Simulation summary

rutile GeO2 (space group P42/mnm), (110) surface, 15.6 Å film | r2SCAN | ionization potential (IP) 8.15 eV
cubic WSBr (space group F-43m) | LDA (remark: doubtful) | harmonic average of the effective mass of holes over crystal directions 3.552 m0
orthorhombic Al<sub>2</sub>In<sub>3</sub>As<sub>5</sub> (space group Imm2), (100) surface plane, film thickness 6.3 Å | HSE06@PBE | calculated smallest direct gap 1.165 eV
triclinic WMoTe<sub>4</sub> (space group P-1), neutral missing tellurium atom (v<sub>Te</sub>) (site 3 of 4), simulation box of 24 atoms | rVV10 | average outward relaxation of the first-neighbor shell around the defect -0.163 Å | maximum change in position of a host atom 0.206 Å